Simulation summary

1. monoclinic ordered Zr$_{0.5}$Ti$_{0.5}$N in Cm: PBEsol formation enthalpy -1.90 eV per atom
2. monoclinic Al4 B1 Ga1 N6 in Cm: PBE (remark: doubtful: it includes the strain energy of another functional's geometry) formation enthalpy -1.02 eV per atom
3. tetragonal Cd1 Hg2 Mg2 S5 in I$\bar{4}$m2: LDA formation enthalpy -0.83 eV per atom
4. In3PAs2 in Imm2: PET-MAD-S 1.6 (machine-learned potential) formation enthalpy -0.38 eV per atom
5. CdCoTe2 in P-4m2: MACE-MPA-0 (machine-learned potential) formation enthalpy -0.08 eV per atom
6. tetragonal Se5 W1 Zr1 in I4mm: PBEsol formation enthalpy -0.13 eV per atom
7. Sc2InGaN4 in Pmm2: PW91 formation enthalpy -0.86 eV per atom
8. Zn2Sb2O5 in P-3m1: LDA (remark: doubtful: it includes the strain energy of another functional's geometry) formation enthalpy -1.07 eV per atom